DFT results

| Crystal | Space group | Theory | Remark | Formation energy [eV per atom] |
|---|---|---|---|---|
| Al6Cu2Ni | P-3m1 | PET-OMat-S (machine-learned potential) | - | -0.28 |
| Sr4Co2O7 | Cmce | PBE+U | - | -2.45 |
| Ga16Co3Eu4 | P4/mmm | PBE+U | - | -0.36 |
| Al2Ti4CN | P-3m1 | DFT (PBE) | doubtful: it includes the strain energy of another functional's geometry | -0.96 |
| ordered In0.5Al0.5N | Cm | PET-OMat-S (machine-learned potential) | - | -0.62 |
| Cr2SrGe2O8 | P-3 | PBE+U | - | -2.25 |
| ordered WS1.5Se0.5 | P3m1 | PET-OMAD-S (machine-learned potential) | doubtful: it includes the strain energy of another functional's geometry | -0.82 |
| Sr2TiRuS6 | I4/m | LAK | doubtful: it includes the strain energy of another functional's geometry | -1.40 |